Calculated properties

At the r2SCAN meta-GGA level, the Cs2LiScCl6(11-20) surface in R-3m shows an E_surf of 0.19 J m⁻². According to r2SCAN meta-GGA, the Sr3Ir4Pb13(110) surface in Pm-3n has an E_surf of 0.67 J m⁻². At the r2SCAN meta-GGA level, the Y3Rh4Ge13(110) surface in Pm-3n shows an E_surf of 1.02 J m⁻². At the r2SCAN meta-GGA level, the Pt2Si3(10-10) surface in P63/mmc shows an E_surf of 1.13 J m⁻². At the r2SCAN meta-GGA level, the chalcopyrite ZnSnP2(100) surface shows an E_surf of 0.83 J m⁻². At the r2SCAN meta-GGA level, the (100) surface of Ga2AlN3 in Cmc21 shows an E_surf of 1.99 J m⁻². At the r2SCAN+U level, the Na2Ti4O9(100) surface in C2/m shows an E_surf of 0.32 J m⁻². According to r2SCAN+rVV10, the (201) surface of Sb2TeS2 in C2/m has an E_surf of 0.20 J m⁻². According to r2SCAN meta-GGA, the (111) surface of CuAl2-type Ta2Ni in I4/mcm (no spin) has an E_surf of 2.95 J m⁻². At the r2SCAN+rVV10 level, the Bi2Sb2S3(10-11) surface in R-3m (remark: perhaps lowered by a distortion) shows an E_surf of 0.48 J m⁻². At the r2SCAN+U level, the LiMnFeO4(011) surface in Imma shows an E_surf of 1.42 J m⁻². At the r2SCAN meta-GGA level, the Ti2Mn4Al3(10-13) surface in P-3m1 shows an E_surf of 1.74 J m⁻². According to r2SCAN meta-GGA, the Ba2NiZn(001) surface in Amm2 (no spin) has an E_surf of 0.20 J m⁻². According to r2SCAN meta-GGA, the (110) face of YAG (Y3Al5O12) in Ia-3d has an E_surf of 2.31 J m⁻². At the r2SCAN+rVV10 level, the Cu4Te3S(101) surface in Pmn21 shows an E_surf of 0.43 J m⁻². According to r2SCAN meta-GGA, the (013) surface of K2SeO4 in Pnma has an E_surf of 0.32 J m⁻². According to r2SCAN meta-GGA, the (110) surface of Ti6IrGa in Pm-3 has an E_surf of 2.10 J m⁻². According to r2SCAN meta-GGA, the Hf4CuSi4(112) surface in C2/m has an E_surf of 1.87 J m⁻². According to r2SCAN+rVV10, the chalcopyrite CdSiSb2(211) surface has an E_surf of 0.70 J m⁻². At the r2SCAN meta-GGA level, the (001) surface of Ag2ZnSnS4 in I-42m (remark: may be polar) shows an E_surf of 1.14 J m⁻². At the r2SCAN meta-GGA level, the Sc4Pt7Ga6(111) surface in Im-3m shows an E_surf of 1.56 J m⁻². According to r2SCAN meta-GGA, the (100) surface of AlTiTaO6 in P42nm has an E_surf of 1.22 J m⁻². According to r2SCAN meta-GGA, the Li5SbO5(010) surface in C2/m has an E_surf of 0.75 J m⁻². According to r2SCAN meta-GGA, the cubic Li3Bi(331) surface has an E_surf of 0.51 J m⁻². At the r2SCAN meta-GGA level, the Mn2Ge(10-12) surface in P63/mmc shows an E_surf of 1.17 J m⁻². At the r2SCAN meta-GGA level, the Fe4GaAl3(112) surface in Pmmm shows an E_surf of 1.54 J m⁻². At the r2SCAN meta-GGA level, the Li3CuV4O12(22-1) surface in C2 (remark: perhaps lowered by a distortion) shows an E_surf of 0.68 J m⁻². At the r2SCAN meta-GGA level, the (100) surface of Fe2MnSi in Fm-3m shows an E_surf of 2.23 J m⁻². At the r2SCAN+U level, the cryolite-type Na3CrF6(10-1) surface shows an E_surf of 0.56 J m⁻². At the r2SCAN meta-GGA level, the (001) surface of Au2O3 in Fdd2 (remark: may be polar) shows an E_surf of 0.96 J m⁻². According to r2SCAN+rVV10, the Ba2Ag2HfSe5(100) surface in C2/m has an E_surf of 0.61 J m⁻². At the r2SCAN+rVV10 level, the Gd2CdSe4(100) surface in Fd-3m shows an E_surf of 0.64 J m⁻².